r2SCAN+rVV10 gives initially bare Ru(0001), after adsorbing 5.3 Cl per nm² (0.76 nm² cell) (remark: from a provisional projection) a mean ICOHP of the intact Ru–Ru back bonds before modification, for surface Ru bonded to 1 Cl of the added atoms of -1.57 eV and an avg. ICOHP (Ru–Ru back bonds, intact), after modification, surface Ru bound to 1 added Cl of -1.51 eV.
r2SCAN+rVV10 gives Br/RuAl(110) with 4.0 Br atoms nm⁻² adsorbed on the originally clean surface (surface area of 1.00 nm² per cell) (remark: from a provisional projection; r2SCAN+rVV10's magnetism here may be an artefact) a mean ICOHP of the intact Al–Ru back bonds before modification, for surface Al bonded to 1 Br of the added atoms of -1.89 eV and a bond-averaged ICOHP for intact back bonds from surface Al with 1 added Br to neighboring Ru, after modification of -1.76 eV.